DFT results

| Crystal | Space group | Method | Result |
|---|---|---|---|
| SrWF5 | C2/c | r²SCAN+U | W spin moment magnitude (with SOC) 1.44 μ_B |
| KBeCrS3 | No. 63 | r²SCAN shifted to the HSE06 gap | calculated absorption onset energy minus bandgap 0.10 eV; energy at which direct absorption first reaches 10 per micrometre 2.52 eV; optical absorption coefficient for vertical transitions at a wavelength of 589 nm 0.00 per μm; maximum theoretical PV efficiency for a 0.5-micrometer-thick absorber (direct absorption only) 13.1 % |
| CsGeBr2F | Cm | r²SCAN+rVV10 | Br 4p orbital occupancy per atom 5.5; Br 4p-band center vs. VBM (occupied states) -2.76 eV; F 2p orbital occupancy per atom 5.6; F 2p-band center vs. VBM (occupied states) -5.03 eV |
| PbCeF6 | No. 13 | r²SCAN shifted to the HSE06 gap | energy at which direct absorption first reaches 1 per micrometre 3.38 eV; calculated absorption onset energy minus bandgap 0.15 eV; energy at which direct absorption first reaches 10 per micrometre 3.54 eV; optical absorption coefficient for vertical transitions at a wavelength of 589 nm 0.00 per μm; maximum theoretical PV efficiency for a 0.5-micrometer-thick absorber (direct absorption only) 1.8 % |
| Cu2MgS2 | No. 164 | r²SCAN shifted to the HSE06 gap | refractive index at 589 nm (E ⊥ c) 2.83; c-axis refractive index at 589 nm 2.96 |
| ZnIn2Ga2 | No. 166 | r²SCAN | ΔEf 0.1 eV/atom |
| C2O2Cl4 | No. 14 | HSE06 | calculated VBM–CBM gap 6.3 eV |
| Rb2HgPb | No. 63 | r²SCAN shifted to the HSE06 gap | static index of refraction (electronic only) 3.72; high-frequency dielectric constant 13.9; refractive index at a wavelength of 589 nm 2.88; long-wavelength Δn 0.862; birefringence value (Δn) at λ = 589 nm 1.505; energy at which direct absorption first reaches 1 per micrometre 0.66 eV |
| ScAu8 | I4/mmm | r²SCAN | unscreened Drude plasma energy 5.24 eV; minimum principal-axis bare plasma energy ħω_p,min 5.03 eV; plasmonic quality factor −ε1/ε2 at 633 nm 0.96; solar absorptance of an opaque sample 33 %; daylight transmittance of a 10 nm film 44 %; hyperbolic spectral bandwidth Δ(ħω) 0.00 eV |
| PdGaSn3 | No. 12 | r²SCAN | hyperbolic spectral bandwidth Δ(ħω) 0.00 eV; mean imaginary dielectric constant ε₂ due to interband transitions at wavelengths of 800 to 2500 nm 73 |
| Ba3Sn2O7 | No. 139 | r²SCAN shifted to the HSE06 gap | static index of refraction (electronic only) 1.97; high-frequency dielectric constant 3.87; refractive index at a wavelength of 589 nm 2.01; long-wavelength Δn 0.023; birefringence value (Δn) at λ = 589 nm 0.026; Vd 32 |
| Ni5Rh2 | No. 15 | r²SCAN | ΔEf 0.0 eV/atom |